Compound; Case; Functional; Remark; C-13 A_iso for the atom with the most unpaired spin in the +1 charge state [MHz]
a Si vacancy near the interface of SiO2 on the polar faces of 4H-SiC; 1.3 Å into the 4H-SiC from interface 2, the C face, (000-1), of 4H-SiC against SiO2, at a site bonded to 4 C; HSE06; "one site in one model; the defect moves or rebonds away from this site; this method missed its lab check"; 111.7